Simulation summary

HSE06 ΔSCF on r2SCAN+rVV10 geometries run on zinc-blende ZnS(110) with one H2S per top-layer Zn, one third dissociated to SH + H, surface S atom (bonded to H and Zn, and to In of the adsorbate; donating an H bond to S; 0.1 Å below the adsorbate-free surface's top heavy atom; one of 2 alike) beside the adsorbed product of the step S-H* + InMe3 → S-InMe2* + CH4, coverage 0.82 per nm² (remark: its lab check passed, but had no case like this; the surface is metastable, as it has a lower form; the product may have lower forms) finished: core-level S 2p3/2 binding energy (from the vacuum level of the adsorbate-free surface, calibrated to one measured line) = 167.08 eV, core-level S 2p3/2 binding-energy shift (relative to the substrate's own line) = 0.72 eV